Computed values

Compound; Space group; Method; Result; observed
Mg2SeCl2; P-3m1; PET-OMAD-S+D3(BJ) (machine-learned potential); "C44 13.26 GPa; isotropic Poisson ratio (VRH) 0.249"; -
fcc Pd; -; r²SCAN; "C44 62.76 GPa; isotropic Poisson ratio (VRH) 0.396; polycrystalline longitudinal elastic wave velocity v_l 4.520 km/s; transverse acoustic velocity v_T in polycrystalline form 1.873 km/s; Debye temperature Θ_D from the average sound velocity 255.8 K"; C44 = 72 GPa (fcc, 300 K), Poisson's ratio = 0.394 (fcc), longitudinal speed of sound = 4.599 km/s (298 K, quasi-isotropic), transverse speed of sound = 1900 m/s, or 1.9 km/s (fcc), Debye temperature = 275 K
VPd7; Fm-3m; GGA-PBEsol; "C44 105.4 GPa; maximum local spin moment 1.310 μB; isotropic Poisson ratio (VRH) 0.337; polycrystalline longitudinal elastic wave velocity v_l 5.080 km/s; transverse acoustic velocity v_T in polycrystalline form 2.517 km/s; Debye temperature Θ_D from the average sound velocity 346.0 K"; -
CdB2GeO6; R-3; SevenNet-0 (machine-learned potential); "C44 38.34 GPa; isotropic Poisson ratio (VRH) 0.304; polycrystalline longitudinal elastic wave velocity v_l 6.589 km/s; transverse acoustic velocity v_T in polycrystalline form 3.493 km/s; Debye temperature Θ_D from the average sound velocity 537.4 K"; -
SnBiSe3; R-3; PET-OMat-S+D3(BJ) (machine-learned potential); "C44 9.97 GPa; isotropic Poisson ratio (VRH) 0.282"; -
Cs2Li2SSe; P4mm; PET-MAD-S 1.6 (machine-learned potential); "C44 14.44 GPa; isotropic Poisson ratio (VRH) 0.228; polycrystalline longitudinal elastic wave velocity v_l 3.217 km/s; transverse acoustic velocity v_T in polycrystalline form 1.910 km/s; Debye temperature Θ_D from the average sound velocity 209.1 K"; -
Mg2ZnCdTe4; I-4; MACE-MPA-0 (machine-learned potential); "C44 19.57 GPa; isotropic Poisson ratio (VRH) 0.333; polycrystalline longitudinal elastic wave velocity v_l 3.468 km/s; transverse acoustic velocity v_T in polycrystalline form 1.735 km/s; Debye temperature Θ_D from the average sound velocity 179.1 K"; -
BaSrAg2As2; P-3m1; PET-OMAD-S (machine-learned potential); "C44 28.78 GPa; isotropic Poisson ratio (VRH) 0.245; polycrystalline longitudinal elastic wave velocity v_l 3.805 km/s; transverse acoustic velocity v_T in polycrystalline form 2.211 km/s; Debye temperature Θ_D from the average sound velocity 248.3 K"; -